silicon-I, C–S defect pair (C$_{\mathrm{Si}}$–S$_{\mathrm{Si}}$), charge +1, spin 1/2, about C3v symmetry, nucleus: S with 3 Si at 2.30 to 2.31 Å, part of the defect, 3.21 Å from the atom with the most spin | hybrid DFT (HSE06) (remark: sensitive to the k-mesh) | C$_Q$(³³S) 23.9 MHz | η$_Q$ 0.00 | Voronoi spin population of the atom 0.020 electrons | l = 0 projected spin population in the atom's PAW sphere 0.005 electrons | integrated p spin density inside the atomic PAW sphere 0.008 electrons